Within vdW-DF-C09, the (100) surface of BaCoO3 in Cmcm (8.5 Å film) is found to have a near-Fermi-level density of states (DOS, window half-width ≈ 0.2 eV) of 0.819 states/eV per atom, a spin polarization near the Fermi level of -41.50 % and a largest on-site spin moment of 1.404 Bohr magnetons.

Within PBEsol, a (001) film of CrP4 (about 11 Å thick, with As for the outermost P) is found to have a magnetic moment per atom of 0.1 Bohr magnetons per atom.

Within HSE06, a (101)-oriented Ni₂CoV₃ surface in P4/mmm (9.8 Å film) is found to have a work function of 4.3 eV.

Within HISS, PbAgSeF in P4/nmm is found to have a theoretical bandgap energy of 2.2 eV.

NbSmNaKO₅ in P4/nmm was studied in SCAN+rVV10, where its largest on-site spin moment equals 4.961 Bohr magnetons.

Within HSE06, a substitutional manganese impurity at the cobalt site in delafossite CoPdO₂ (1 in 7) is found to have a near-Fermi-level density of states (DOS, window half-width ≈ 0.4 eV) of 0.167 states/eV per atom, a spin polarization near the Fermi level of 43.46 %, a M_tot per cell of 4.038 Bohr magnetons and a largest on-site spin moment of 3.031 Bohr magnetons.

Within HSE12s, Mg₇Sb in Fm3̄m is found to have a near-Fermi-level density of states (DOS, window half-width ≈ 0.4 eV) of 0.332 states/eV per atom.

Within r2SCAN, a (100)-oriented FeCaO₂Cl surface in C2/m (14.1 Å film) (remark: not the ground state) is found to have an ionization potential (IP) of 5.5 eV.

Sb substituting for Nb in TiNbCN in I41md (1 in 8) was studied in r²SCAN+SOC, where its near-Fermi-level density of states (DOS, window half-width ≈ 0.4 eV) equals 0.321 states/eV per atom.

a (001)-oriented CrW₂ surface in Cmcm (10.9 Å film) was studied in r2SCAN, where its average nearest-neighbor distance ⟨d_NN⟩ equals 2.591 Å, its extent of the slab's atomic coordinates along the surface normal equals 8.702 Å and its shortest interatomic distance equals 2.524 Å.

Within PBEsol, a neutral vacant phosphorus site (site 2 of 3) in La₆P₅S in C2/m (36-atom cell, from the pure elements) is found to have an E_form of 3.4 eV.

A substitutional indium impurity at the tin site (site 1 of 2) in HgSn₄Cd₃Te₈ in C2/m (1 in 8) was studied in r2SCAN, where its a-axis lattice constant equals 15.11 Å, its unit-cell parameter b equals 8.824 Å, its lattice constant c equals 7.636 Å, its ⟨d_NN⟩ (dopant site, 6-fold coordination) equals 3.075 Å and its relative variation of the volume per atom equals -0.473 %.